{"formula": "HfO2: monoclinic HfO2 with 2 O added, in charge state −2, structure 3f228e", "xc": "PBEsol", "net change in energy since the start [eV]": -0.28}
{"formula": "Pt2LaB", "sg": "P6222", "xc": "r2SCAN meta-GGA", "net magnetization [μ_B/atom]": 0.00}
{"formula": "RhAgCs2Cl6", "sg": "Fm-3m", "xc": "r²SCAN+rVV10", "net magnetization [μ_B/atom]": 0.00}
{"formula": "grossite (Al4CaO7)", "xc": "r²SCAN+rVV10", "net magnetization [μ_B/atom]": 0.00}